{"compound": "MgCd2ZnTe4", "space_group": "R3m", "system": "-0.75% biaxial strain in the (0001) plane", "method": "AK13", "calculated band gap [eV]": 1.91}
{"compound": "BaTiSe₃", "space_group": "P3m1", "system": "[0001]–[112̄0] shear strain: +3%", "method": "DFT (PBEsol)", "remark": "doubtful", "static permittivity": 25.2}
{"compound": "Cd₄ZnS₅", "space_group": "I4̄m2", "system": "under biaxial strain of -1.6% in the (001) plane", "method": "HSE06 hybrid DFT", "calculated band gap [eV]": 2.24}
{"compound": "PdNi3", "space_group": "C2/m", "system": "no spin", "method": "DFT (PBEsol)", "mean Fermi velocity [10⁵ m/s]": 1.739, "energy relative to the ferromagnetic start [meV per Ni atom]": 65.75}
{"compound": "Pb₂Sn₄BeCdTe₈", "space_group": "Fmmm", "method": "DFT (PBEsol)", "energy of formation [eV per atom]": -0.23}
{"compound": "In₂Bi₃Sb", "space_group": "P6̄m2", "method": "r2SCAN meta-GGA", "remark": "doubtful: the k-mesh, or the interpolation on it, may be too coarse", "lattice constant a [Å]": 5.701, "lattice constant c [Å]": 6.503, "density [g/cm³]": 8.876, "mean distance to the nearest neighbour [Å]": 3.238, "shortest distance from Bi to its first shell of neighbours [Å]": 3.252, "longest distance from Bi to its first shell of neighbours [Å]": 3.680}
{"compound": "MgCu₂HfSe₄", "space_group": "I4̄", "method": "r2SCAN meta-GGA", "energy of formation [eV per atom]": -0.91}
{"compound": "MgCd₄O₅", "space_group": "I4/m", "system": "+2% uniaxial deformation along [100]", "method": "MACE-MPA-0 (machine-learned potential)", "energy relative to the unstrained cell [meV/atom]": 1.720, "uniaxial stress, positive in tension [GPa]": 2.067}